PET-OMAD-S (machine-learned potential) gives a neutral Ag vacancy (4-fold site) in Ba2MgAg3Zn4 (space group P-4m2) (30-atom cell, from the pure elements) an energy of formation of 1.06 eV.

HSEsol gives LaY3Lu4O12 (space group Pm) a threshold energy for strong absorption (10 per micrometer) of 6.535 eV, a R at 589 nm of 11.99 %, an optical constant n at 589 nm of 2.059, a k at 589 nm of 0.000, an optical constant n at 193 nm of 2.796 and a k at 193 nm of 0.034.